{"compound": "Si", "space_group": "Ia-3", "system": "point defect Cd_Si, 1 of 64 replaced", "method": "r2SCAN+rVV10+SOC", "remark": "doubtful: it includes the strain energy of another functional's geometry", "substitution energy [eV]": 1.37}
{"compound": "Cs2PdTe2", "space_group": "Immm", "system": "(010) surface plane, film thickness 16.4 Å", "method": "mTASK", "electron affinity [eV]": 2.51}
{"compound": "AlB3N4", "space_group": "R3m", "system": "(11-20) surface plane, film thickness 4.0 Å", "method": "DFT-r2SCAN", "ionisation energy [eV]": 5.49}
{"compound": "In4Ga3Te6Se", "space_group": "P-1", "method": "BEEF-vdW", "D(E) averaged from about 0.4 eV below to about 0.4 eV above EF [states/eV per atom]": 0.447}
{"compound": "FeNi3B2", "space_group": "C2", "system": "neutral point defect V_Ni (next to 4 B, 4 Fe and 7 Ni), relative to the pure elements, supercell of 36 atoms", "method": "MACE-MPA-0 (machine-learned potential)", "defect formation energy [eV]": 1.63}
{"compound": "Fe2Pt5Ni3", "space_group": "P4/mmm", "system": "(101) surface plane, film thickness 10.6 Å", "method": "DFT-r2SCAN", "net spin moment [μB per atom]": 1.13}
{"compound": "ordered Si0.5Ge0.5BiTe3", "space_group": "P31m", "method": "DFT (LDA)", "atomic volume [Å3/atom]": 31.7}
{"compound": "MgCdS2", "space_group": "Cm", "method": "DFT-PBEsol", "GH [GPa]": 17.72, "aggregate Young's modulus Y (VRH) [GPa]": 48.38, "VRH Poisson's ratio": 0.365, "polycrystalline longitudinal sound velocity [km/s]": 4.857, "aggregate shear-wave velocity VS [km/s]": 2.240, "θD from the mean sound velocity [K]": 261.9}